First-principles data

Formula & Symmetry & Theory & Result \\
\hline
In1 S1 Ti2 & R3m & GGA-PBEsol & C13 80.71 GPa; C33 185.4 GPa; C44 81.21 GPa; orientationally averaged unscreened plasma frequency 3.191 eV; Drude plasma frequency for light polarized in the basal plane 3.643 eV; ħω_p,c 2.001 eV \\
Pb1 S5 Sr4 & I4/m & GGA-PBEsol & C13 18.53 GPa; C33 128.1 GPa; C44 23.10 GPa; isotropic Poisson ratio (VRH) 0.250; polycrystalline longitudinal sound velocity 4.671 km/s; v$_t$ (polycrystal) 2.696 km/s \\
As1 In5 P4 & I$\bar{4}$ & GGA-PBEsol & C13 51.04 GPa; C33 91.50 GPa; C44 41.55 GPa; isotropic Poisson ratio (VRH) 0.292; theoretical Vickers hardness (H$_v$, empirical model) 4.699 GPa; polycrystalline longitudinal sound velocity 4.626 km/s \\
As1 Ga4 P2 Sb1 & I$\bar{4}$ & GGA-PBEsol & C13 50.74 GPa; C33 110.8 GPa; C44 56.09 GPa; isotropic Poisson ratio (VRH) 0.243; theoretical Vickers hardness (H$_v$, empirical model) 6.640 GPa; polycrystalline longitudinal sound velocity 5.124 km/s \\